Calculations on gaseous C6H5Br (name: bromobenzene) with binary-encounter-Bethe (BEB) theory on Hartree-Fock orbitals with an ωB97M-V threshold (remark: not checked against measurements) yield a peak electron-impact total ionization cross section (TICS) of 15.9 Å² and an electron kinetic energy at the ionisation cross-section peak (E$_{peak}$) of 72 eV.
Calculations on gaseous Sc(SH)3 (name: tris(sulfanyl)scandium) with binary-encounter-Bethe (BEB) theory on Hartree-Fock orbitals with an ωB97M-V threshold (remark: not checked against measurements; Hartree-Fock's electronic state may differ from DFT's) yield a peak electron-impact total ionization cross section (TICS) of 15.5 Å² and an electron kinetic energy at the ionisation cross-section peak (E$_{peak}$) of 61 eV.